Task: estimate the RPBE on rescaled rev-vdW-DF2 geometries result for In in place of one Ru atom 4.2 Å below the Ru/Si-terminated CsCl-type RuSi(110) surface (remark: the same calculation in rev-vdW-DF2 missed its lab check on pure metals).
Answer: substitutional impurity formation energy (μ_In set by gaseous InH₃ minus 3/2 H₂, μ_Ru by bulk solid Ru) 2.71 eV

Task: estimate the r2SCAN + Landauer transport result for the hcp-Ru (415̄3) twin GB (remark: this method missed its lab check).
Answer: RA product 0.655 fΩ m², mean electron reflection probability 50.6 % and Landauer conductance divided by cross-sectional area 0.7717 ×10¹⁵ S/m²

Q: What does transition-state theory on optB88-vdW//r2SCAN+rVV10 give for MoOF4 adsorbed on a full inhibitor layer of acetylacetone (enol) (bound by Hacac → C5H7O2* + ½ H2; 3.4 per nm²), less one molecule per cell, on clean (100) surface of TiN (surface cell area 1.78 nm²) (remark: not checked against measurements; its electronic state is in doubt; with estimated vibrations)?
A: The Arrhenius parameter Ea of molecular desorption at 400 °C is 3.11 eV, the log10 k_des (k_des in s⁻¹) for desorption of the intact molecule at 250 °C is -11.6, the log10 k_des (k_des in s⁻¹) for desorption of the intact molecule at 400 °C is -4.9 and the log10 k_des (k_des in s⁻¹) for desorption of the intact molecule at 550 °C is -0.7.

Q: What does DFT (PBEsol) give for the 0° (screw) 1/2⟨111⟩ dislocation in Ta (Im3̄m) (1/2⟨111⟩ dislocation, line direction ξ = ⟨111⟩, dipole supercell with cores 25 Å apart) (remark: not checked against measurements)?
A: The E_core (rc = b) is 0.220 eV/Å, the dislocation line energy (core + elastic) is 0.631 eV/Å, the elastic energy prefactor Kb²/(4π) of the dislocation line is 0.253 eV/Å and the dislocation formation volume per unit length is 1.5 Å³/Å.

Task: estimate the r2SCAN+rVV10 result for wurtzite GaN with Y on 4.17% of the cation sites (stress-free, one quasi-random Ga46Y2N48 cell).
Answer: average Bader charge per Ga atom 1.66 e, average Bader charge per Y atom 2.00 e and average Bader charge per N atom -1.68 e

Task: estimate the r2SCAN meta-GGA result for interstitial O at the asymmetric 52.2° grain boundary (3 -4 0)/(2 -11 10) (Σ75) in bcc Mo (site ranked 2 of 142 from the most stable by a learned potential, 0.67 solute atoms per nm²) (remark: not checked against measurements).
Answer: binding energy relative to the solute's most stable bulk Mo site, negative when bound -2.61 eV

Q: What does HSE06 hybrid DFT give for a Li-on-Ga substitution in hexagonal GaN (energetically preferred configuration in each charge state) (remark: not checked against measurements)?
A: The (0/-1) charge transition level above the VBM at -1.5% hydrostatic volume change is 0.614 eV, the (0/-1) charge transition level above the VBM at +1.5% hydrostatic volume change is 0.651 eV, the Fermi level above EV at which the stable charge state changes between 0 and -1, with -2% biaxial strain in the (001) plane is 0.582 eV, the Fermi level above EV at which the stable charge state changes between 0 and -1, with +2% biaxial strain in the (001) plane is 0.571 eV, the thermodynamic transition level (0/-1) relative to the valence band maximum, uniaxial stress along [100] giving -1% strain, energetically preferred orientation is 0.600 eV and the thermodynamic transition level (0/-1) relative to the valence band maximum, uniaxial stress along [100] giving +1% strain, energetically preferred orientation is 0.630 eV.

Task: estimate the HSE06 on r2SCAN+rVV10 geometries result for polar orthorhombic (Pca21) ZrO2 with Y on 6.25% of the cation sites, Ge on 3.12% of the cation sites and compensating vacancies on 1.56% of the O sites (stress-free, one quasi-random Zr29Y2GeO63 cell, uniform polarization reversal with the polar and spacer layers swapping roles).
Answer: calculated band gap (at the transition state) 5.23 eV

Task: estimate the optB88-vdW//rev-vdW-DF2 result for CH3C(CH2)2NH2 adsorbed on Mo/N-terminated β-Mo2N(001) (remark: the same calculation in rev-vdW-DF2 missed its lab check).
Answer: E_form (ref. CH₄(g), NH₃(g), H₂(g)) 1.37 eV

Task: estimate the PBEsol + spin-orbit coupling + Landauer transport result for the Ta-terminated rock-salt TaN(111) / MnP-type NiSi(010) junction (lower crystal first, 10:3 ratio of surface cells, max. strain 1.7%, 7° between close-packed directions of adjacent crystals) (remark: the same calculation in r2SCAN missed its lab check on sharp joins of pure metals; an idealized interface; may not be converged; a lower structure may exist).
Answer: RA product 2.31 fΩ m², mean electron reflection coefficient for incidence from the bottom TaN layer 81.9 %, mean R for electrons entering the interface from the upper NiSi 48.8 % and Landauer conductance divided by cross-sectional area 0.2836 ×10¹⁵ S/m²

Q: What does r2SCAN+rVV10 give for the etch step (*O)3Si(OH) + HCl(g) → (*O)2SiCl(OH) + *OH (HCl breaking the Si-O back bond) on amorphous SiO₂ terminated by -OSi(CH₃)₃ at 2.1 nm⁻² and -OH at 2.1 nm⁻² (reacting Si initially has O nearest neighbors at 1.61, 1.61, 1.62 and 1.65 Å and loses its bond to the one at 1.65 Å, 1.45 nm² cell) (remark: one patch of a glass that a learned potential made; one site of one small amorphous model; the reference surface relaxed to a lower form)?
A: The Si-Cl distance at the transition state (a bond that the reaction forms) is 2.45 Å, the O-H distance at the transition state (a bond that the reaction forms) is 1.01 Å, the scissile Cl–H bond length in the transition structure is 1.93 Å and the scissile Si–O bond length in the transition structure is 1.91 Å.

Q: What does transition-state theory with Eckart tunneling on ωB97M-V//ωB97X-D3(BJ) give for the metathesis reaction Co(CH₂CHCH₂)(CO)₃ + BH₃ → CoH(CO)₃ + BH₂CH₂CHCH₂ in the gas phase (remark: not checked against measurements)?
A: The log10 of the high-pressure-limit rate constant (cm³ molecule⁻¹ s⁻¹) at 100 °C is -20.4, the log10 of the high-pressure-limit rate constant (cm³ molecule⁻¹ s⁻¹) at 200 °C is -19.0, the log10 of the high-pressure-limit rate constant (cm³ molecule⁻¹ s⁻¹) at 300 °C is -18.0 and the log10 of the high-pressure-limit rate constant (cm³ molecule⁻¹ s⁻¹) at 400 °C is -17.2.